DFT results

| Crystal | System | Theory | Remark | Energy relative to the rock-salt phase [meV per formula unit] |
|---|---|---|---|---|
| 1 Be_Sr in 16-formula-unit wurtzite SrO | stress-free | r2SCAN+rVV10 | not checked against measurements; the wurtzite cell's phonons weren't tested | 196.7 |